First-principles data

[DFT (r2SCAN)] In2NiFeLa6 (space group I4mm, tetragonal), 57Fe Mössbauer resonance: isomer shift at Fe nuclei relative to bcc Fe = -0.41 mm/s, QS(Fe) = 0.39 mm/s, main component V_zz of the EFG tensor at Fe = 2.37 ×10²¹ V/m², η of the EFG at Fe = 0.00
[r²SCAN+rVV10 shifted to the HSE06 gap] YKGeSe4 (space group P2_1, monoclinic): RI (λ = 589 nm, ⊥ ab plane) = 2.44, index of refraction for b-polarized light (589 nm) = 2.61, refractive index for 589 nm light polarised parallel to the a-axis = 2.64